| Formula | Space group | Functional | Remark | Excess enthalpy over a mechanical mixture of Pna21 BiSbO3 and Pna21 InSbO3 [meV/atom] |
|---|---|---|---|---|
| InBiSb2O6 | Pc, #7 | GGA-PBEsol | doubtful: the cell and its end members may not have kept one structure | 20.06 |